{"formula": "wurtzite CSi", "case": "+1.5% isotropic strain within the (11-20) plane", "xc": "DFT (r2SCAN)", "lowest optical phonon frequency at Γ (imaginary shown as negative) [1/cm]": 270.1, "Tr(κ_L)/3 at 300 K [W/(m K)]": 371.9, "basal-plane (⊥ c) lattice thermal conductivity at T = 300 K [W/(m K)]": 392.3, "κ_L along the c axis at 300 K [W/(m K)]": 330.9, "average κ_L at 300 K (isotopically pure) [W/(m K)]": 415.4, "expt.": "unstrained CSi (4H, P63mc): thermal conductivity = 345 W/(m K) (single crystal, along c, 300 K, semi-insulating); unstrained CSi (hexagonal α, P63mc): thermal conductivity = 490 W/(m K) (single crystal, in the basal plane, 298 K); unstrained CSi (phase not stated): thermal conductivity = 4.9 W/(cm K) (approximate)"}
{"formula": "wurtzite AsIn", "case": "uniaxial strain ∥ [11-20]: +1%", "xc": "PET-MAD-S 1.6 (machine-learned potential)", "lowest optical phonon frequency at Γ (imaginary shown as negative) [1/cm]": 47.94}
{"formula": "La2InGaO6", "sg": "R-3", "xc": "DFT (r2SCAN)", "lowest optical phonon frequency at Γ (imaginary shown as negative) [1/cm]": 41.11}
{"formula": "rhombohedral H₂HfSe", "sg": "R-3m, No. 166", "case": "-3% biaxial strain parallel to (0001), zero out-of-plane strain", "xc": "rVV10", "lowest optical phonon frequency at Γ (imaginary shown as negative) [1/cm]": 47.96}
{"formula": "Pt8Cu", "sg": "I4/mmm", "xc": "PET-OMat-S (machine-learned potential)", "lowest optical phonon frequency at Γ (imaginary shown as negative) [1/cm]": 85.64}
{"formula": "hexagonal Ir₂Mg₃RhSi₃", "sg": "P-62m, No. 189", "xc": "PET-OMAD-S (machine-learned potential)", "lowest optical phonon frequency at Γ (imaginary shown as negative) [1/cm]": 101.2}
{"formula": "monoclinic Ba₂Cu₃O₆Sr", "sg": "C2/m, No. 12", "case": "+1.6% isotropic strain within the (100) plane", "xc": "PET-OMAD-S (machine-learned potential)", "lowest optical phonon frequency at Γ (imaginary shown as negative) [1/cm]": 94.72}
{"formula": "MgCdPd3Si", "sg": "R3m", "case": "-0.8% uniaxial strain along [1-100]", "xc": "MACE-MPA-0 (machine-learned potential)", "lowest optical phonon frequency at Γ (imaginary shown as negative) [1/cm]": -37.41}